First-principles data

- reaction [Hg(H₂O)₆]²⁺ + C₂H₄NO₂⁻ ⇌ [Hg(C₂H₅NO₂)(OH)]⁺ + 5 H₂O in aqueous solution, ligand, in any protonation state: glycinate: ωB97M-V/C-PCM//B3LYP-D4 with no outer waters (remark: the same calculation in ωB97M-V/SMD missed its lab check) base-10 logarithm of the binding constant K at 25 °C 21.2
- clean Ru(0001), reaction Ru(tmm)(CO)3 → Ru(tmm)(CO)2* + CO* (Ru(tmm)(CO)3 = tricarbonyl(trimethylenemethane)ruthenium) at a full inhibitor layer of acetic acid (bound by AcOH → C2H3O2* + ½ H2; 7.6 per nm²), less one molecule per cell,, slab cell with a surface area of 1.57 nm²: r2SCAN+rVV10 (remark: not checked against measurements; from a constrained structure, not a true saddle; the inhibitors move aside, over an unknown barrier) ΔETS (vs. separated reactants) 2.19 eV, activation barrier from the adsorbed state 2.66 eV, change in transition-state energy due to the inhibitor (inhibited − uninhibited, most favorable site on each) 6.13 eV
- alpha-Al₂O₃, hydrogen atom occupying an oxygen lattice site, in the q = +1 charge state: r²SCAN H-Al bond length (2 nearest Al atoms) 1.90 Å, spring constant along the H–Al axis for each of the 2 nearest Al atoms -0.1 eV/Å², 3rd to 4th shortest H–Al interatomic distance 2.16 Å, H–Al stretching force constant for the 3rd to 4th nearest Al atoms -1.4 eV/Å²
- pair of neutral Ne and Ba atoms in vacuum, collision treated classically, repulsive wall only, lowest state found, as a function of relative translational energy: scalar-relativistic PBE0 (remark: not checked against measurements) momentum-transfer cross section at 100 eV 3.58 Å², momentum-transfer cross section at 300 eV 2.13 Å², momentum-transfer cross section at 1000 eV 1.07 Å²
- gaseous MoF5(OH): PBE0-D3(BJ) shortest centre–ligand Mo–F bond length 1.828 Å, maximum centre–ligand Mo–F bond distance 1.843 Å, central-atom-to-ligand Mo-O distance 1.825 Å, intrinsic atomic orbital partial charge on the central molybdenum 2.28 e, Bader charge of the central Mo atom 3.25 e
- anatase-phase TiO₂ in which 1 Sc and 1 V replace Ti atoms in a cell of 8 formula units, most stable configuration found, cell and ions fully relaxed, P4̄2m symmetry, ideal anatase axes (a ≤ b): r2SCAN+rVV10 (remark: not checked against measurements) cell parameter a 3.771 Å, lattice parameter b 3.771 Å, c lattice parameter 9.653 Å, volume per formula unit 34.32 Å³
- SiH2I adsorbed on Ni-terminated δ-Ni2Si(100) (axes b < a < c): rev-vdW-DF2 (remark: this method missed its lab check; a pose with a barely broken bond is lower; some starts fell apart, so it may be short-lived) formation energy E_f with respect to gaseous SiH₄, HI and H₂ -2.98 eV
- F atom transfer from adsorbed SiClF to the Si-terminated (112) surface of tetragonal WSi₂, leaving SiCl*: harmonic transition-state theory on rev-vdW-DF2 (remark: this method missed its lab check on barriers) log10 of the forward rate constant in s⁻¹ at 200 °C 5.0, log10 of the forward rate constant in s⁻¹ at 300 °C 6.4, log10 of the forward rate constant in s⁻¹ at 400 °C 7.3, log10 of the reverse reaction rate per site in s⁻¹ at unit coverages and 300 °C 4.3
- unimolecular decomposition of NbO(OH)₃(g) to Nb(OH)₃(g) and O(g): B2GP-PLYP-D3(BJ)//ωB97X-D3(BJ) (remark: not checked against measurements; a ground state's spin is unsure) bond dissociation energy at 0 K 8.01 eV
- diamond (C), interstitial hydrogen atom: r2SCAN with HSE06 band edges (remark: not checked against measurements) no-phonon line energy for electron trapping by the defect in charge state +1 3.77 eV, lattice reorganization energy λ (e⁻ capture, initial q = +1) 1.26 eV, mean phonon energy of the q → q − 1 electron-capture transition with q = +1 109 meV, lower-bound estimate of the Huang–Rhys parameter S for electron trapping in charge state +1 11.5, classical activation energy for non-radiative electron capture by a centre of charge +1 1.25 eV, free-to-bound emission linewidth at room temperature (electron capture in charge state +1) 0.89 eV
- bare, unpassivated amorphous InGaZnO₄, surface O atom (bonded to Ga, Zn and In, and to Mg of the adsorbate; 2.0 Å below the adsorbate-free surface's top heavy atom) beside reacted MgCp2 (split into C5H5Mg (on O and Zn) and C5H5 (on In)), 0.86 nm⁻² coverage: r2SCAN on r2SCAN+rVV10 geometries (remark: one small patch, and a learned potential made the glass; other products may be lower) ground-state Bader charge of O -1.36 e, QTAIM charge of O in the presence of the core hole, including the hole's charge -0.84 e
- GaN, phosphorus atom occupying a nitrogen lattice site, charge +1, spin 1/2, about C1 symmetry, nucleus: Ga with 3 N at 1.93 Å and 1 P at 2.23 Å, 2.23 Å from the atom with the most spin: PBEsol on HSE06 geometries (remark: the isotropic part lacks core polarization) ⁶⁹Ga isotropic hyperfine coupling -26.9 MHz, b(⁶⁹Ga) (axial hf term, A∥ = a + 2b) -1.51 MHz
- indium zinc oxide (amorphous, 1 In per 2 Zn), O atom (of a hydroxyl; neighbours Zn at 2.04 Å (which has 4 O), Zn at 2.06 Å (3 O), Zn at 2.10 Å (5 O); H at 0.970 Å; 0.97 Å from the defect) at interstitial H (charge -1; as a hydroxyl; nearest metals Zn at 2.5 Å, Zn at 2.5 Å, Zn at 2.6 Å, Zn at 2.6 Å and In at 2.7 Å): r²SCAN (remark: not checked against measurements; a learned potential made the glass; it may ionize in a larger cell; metals trap two of the electrons, and in HSE06 such forms are almost never as stable as charge +1; without the cell's charged background, about 0.2 eV higher per unit of positive charge; with the core hole its sign may differ) O 1s XPS binding energy shift (initial-state approximation) referenced to the mean of all O sites in the defect-free film 0.69 eV, O 1s binding energy shift without final-state effects, relative to the same atom in the absence of the defect 0.49 eV
- reaction Zn(CF₃)(g) + e⁻ → Zn⁺(g) + CF₃⁻(g) + e⁻: CCSD(T)//ωB97X-D3(BJ) (remark: not checked against measurements) 0 K thermochemical limit for the reaction 8.37 eV
- α-cristobalite SiO₂(101) with 4.9 Q³ silanols/nm², C atom (in C4H11NSi; bonded to 3 H and Si; one of 2 alike) of the adsorbed product of the step O-SiMe2(NMe2)* + H → O-SiMe2(NMeCH2)* + H2 (earlier: SiMe2(NMe2)2 binds at O-H and loses NMe2 as HNMe2), 0.61 nm⁻² coverage: PBEsol ΔSCF on r2SCAN+rVV10 geometries (remark: its lab check passed, but had no case like this; the product may have lower forms) EB(C 1s) (adsorbate-free surface E_vac = 0, calibrated to one experimental line) 289.98 eV
- a-Ta₂O₅ with a surface OH coverage of 4.7 per nm², bis(ethylbenzene)molybdenum adsorbed, slab cell with a surface area of 1.27 nm²: r2SCAN+rVV10 (remark: not checked against measurements; crowded by its periodic images; one patch of a glass that a learned potential made; the slab has a lower form) adsorption energy of the intact molecule, negative when bound -1.41 eV
- clean Cu(111), reaction [C4H9S]* + HfCl4 → Cl* + [C4H9S]HfCl3 at a full inhibitor layer of butanethiol (bound by BuSH → C4H9S* + ½ H2; 6.1 per nm²), surface cell area 1.48 nm², p = 10 Pa: transition-state theory on r2SCAN+rVV10 (remark: not checked against measurements; from a constrained structure, not a true saddle; with estimated vibrations) log₁₀ of the Arrhenius prefactor for the surface reaction starting from the adsorbed state, in s⁻¹, at 250 °C 12.7, log10(k/s⁻¹) from the adsorbed state at 250 °C -21.7
- elementary step Si₃H₈(ads) + I(ads) → SiH₃SiH₂SiH₂(ads) + HI(ads) on the Si-terminated (101̄2) surface of NbSi₂: harmonic transition-state theory on rev-vdW-DF2 (remark: this method missed its lab check on barriers; no saddle was found on the path) log10 of the forward rate constant in s⁻¹ at 200 °C, per site at unit coverages -1.3, log10 of the forward rate constant in s⁻¹ at 300 °C, per site at unit coverages 1.6, log10 of the forward rate constant in s⁻¹ at 400 °C, per site at unit coverages 3.7, log10 of the reverse reaction rate per site in s⁻¹ at unit coverages and 300 °C 9.9
- loss of one F atom from adsorbed SiFN(CH₃)₂ to the surface, forming SiN(CH₃)₂* and F*, on Si-terminated Mo₃Si(110): optB88-vdW//rev-vdW-DF2 (remark: the same calculation in rev-vdW-DF2 missed its lab check) intrinsic activation energy of the surface step, from the adsorbed reactant 0.88 eV
- zincblende SiGe, copper atom occupying a silicon lattice site, an ordered alloy, charge -2, spin 1/2, about Cs symmetry, nucleus: Cu with 4 Ge at 2.32 to 2.36 Å, part of the defect, 2.36 Å from the atom with the most spin: DD-PBE0 on HSE06 geometries (remark: transition-metal guests' couplings missed their lab check; the orbital term is left out, and may be large) ⁶³Cu anisotropic hyperfine constant b (A∥ = a + 2b) 47.2 MHz
- HfO2 [Pca21], Y on Hf's site, net spin 1 μB at charge 0 and 0 μB at charge -1: HSE (remark: the same atoms are lower as another defect; such energies were too low in their lab check) vertical photoluminescence energy for electron capture at charge 0 4.11 eV, E_abs for hole photoemission to the valence band from q = 0 (vertical) 1.98 eV
- SF₅⁻ + Cl dissociation channel of electron attachment to an isolated SF₅Cl molecule: PBE0-D3(BJ)//ωB97X-D3(BJ) (remark: not checked against measurements) 0 K thermochemical limit for the reaction -1.49 eV
- indium zinc oxide (amorphous, 1 In per 3 Zn), Zn atom (neighbours O at 1.93, 1.95, 2.03 and 2.05 Å; nearest metal Zn at 2.55 Å; 1.83 Å from the defect) at an O vacancy (charge +2; the missing O was bonded to 2 In and 2 Zn; nearest metals Zn at 1.8 Å, Zn at 2.4 Å, In at 2.6 Å, Zn at 2.6 Å and In at 2.7 Å): r2SCAN ΔSCF (remark: not checked against measurements; a learned potential made the glass; without the cell's charged background, about 0.2 eV higher per unit of positive charge) EB(Zn 2p) − ⟨EB(Zn 2p, defect-free film)⟩ 0.37 eV
- the gas-phase reaction [AgEt]2 → 2 AgEt: a collision-limit estimate on ωB97M-V//PBE0-D3(BJ) (remark: not checked against measurements) maximum possible log10 k∞ at 200 °C, k∞ in s⁻¹ 9.0, maximum possible log10 k∞ at 300 °C, k∞ in s⁻¹ 10.5, maximum possible log10 k∞ at 400 °C, k∞ in s⁻¹ 11.5